Task: estimate the r2SCAN result for a neutral P monovacancy (next to 2 Al and 2 Ga) in Ga4AlP5 (space group Imm2) (supercell size: 30 atoms, reference: pure elements) (remark: doubtful: it includes the strain energy of another functional's geometry).
Answer: E_f 4.45 eV

Q: What does PBE+D3(BJ) give for a neutral S-on-Se antisite in HfReS2Se2 (space group P-6m2) (24-atom cell)?
A: The electronic density of states near the Fermi level (within about 0.4 eV) is 0.410 states/eV per atom.